Calculated properties

Crystal	Space group	Theory	Result
MgAs<sub>2</sub>S<sub>4</sub>	No. 12	r2SCAN+rVV10 shifted to the HSE06 gap	RI (long-wavelength limit) 2.90; electronic dielectric constant 8.39; index of refraction n for 589 nm light 3.06; double refraction at long wavelengths 0.513; birefringence Δn at 589 nm 0.977; E<sub>onset</sub> (direct absorption, α = 1/μm) 1.11 eV
Y2NiPdO6	P21/c	r2SCAN+U	valence-band separation E<sub>v1</sub> − E<sub>v2</sub> within the VBM spin channel 0.00 eV
Sc<sub>6</sub>NiSe<sub>2</sub>	No. 189	r²SCAN	average partial charge on scandium by Bader partitioning 1.13 e; average partial charge on nickel by Bader partitioning -3.20 e; average partial charge on selenium by Bader partitioning -1.79 e
Y2Ni2Ga	C2/c	r²SCAN	ρλ along the worst axis 21.0 ×10⁻¹⁶ Ω m²
K3InF6	Pn-3	HSE06	calculated min. direct gap 7.76 eV; calculated E<sub>g</sub>^SOC 7.58 eV
BaSrIn<sub>2</sub>Cl<sub>6</sub>	No. 146	r2SCAN+rVV10	volume per atom 31.0 A^3/atom
CaCuZn<sub>3</sub>	No. 63	r²SCAN	L* (CIELAB colour) 83; a* coordinate in CIELAB color space 4; b* coordinate in CIELAB colour space -1; CIELAB chroma C* 4
CsRbAuAs	No. 11	r2SCAN+rVV10	V<sub>zz</sub>(Cs) -7.87 ×10²¹ V/m²; quadrupole asymmetry parameter for cesium 0.63; magnitude of C<sub>Q</sub>(Cs) 0.652 MHz; highest zero-field quadrupole resonance frequency of the Cs nuclei 0.134 MHz; V<sub>zz</sub>(Rb) -1.79 ×10²¹ V/m²; quadrupole asymmetry parameter for rubidium 0.19
Y<sub>6</sub>InAl<sub>5</sub>	No. 71	r²SCAN	volume per atom 23.9 A^3/atom
Fr<sub>2</sub>KPdF<sub>6</sub>	No. 139	r²SCAN	magnitude of the Pd spin magnetic moment with spin-orbit coupling 0.60 Bohr magnetons
Ba4GeBi	C2/c	r²SCAN	bare plasma frequency ω<sub>pl</sub> 1.55 eV; Fermi velocity v<sub>F</sub> (rms) 3.01 ×10⁵ m/s; product of electrical resistivity ρ and carrier mean free path λ 68.8 ×10⁻¹⁶ Ω m²; lowest free-carrier plasma energy 0.93 eV; largest principal plasma frequency 2.26 eV; ρ × λ (best axis) 35.7 ×10⁻¹⁶ Ω m²
Ti<sub>3</sub>GeC	No. 63	r²SCAN	imaginary part of the dielectric constant due to interband transitions at 0.5 eV 39; imaginary part of the dielectric constant due to interband transitions at 0.75 eV 20; imaginary part of the dielectric constant due to interband transitions at 1 eV 19; imaginary part of the dielectric constant due to interband transitions at 1.25 eV 21; imaginary part of the dielectric constant due to interband transitions at 1.5 eV 20; imaginary part of the dielectric constant due to interband transitions at 2 eV 16
TlTiSbO<sub>6</sub>	No. 149	r²SCAN	volume per atom 12.3 A^3/atom
C<sub>12</sub>H<sub>11</sub>IN<sub>2</sub>S	No. 9	r2SCAN+rVV10	magnitude of C<sub>Q</sub>(I) 77.2 MHz; highest zero-field quadrupole resonance frequency of the I nuclei 21.1 MHz
Y<sub>3</sub>NiIn<sub>3</sub>Si<sub>2</sub>	No. 189	r²SCAN	volume per atom 21.1 A^3/atom
CaLaCrTaO6	Pc	r2SCAN+U	energy above the ground-state hull 70 meV per atom; ρ<sub>calc</sub> 6.56 g cm⁻³; formation energy with SOC -3.207 eV per atom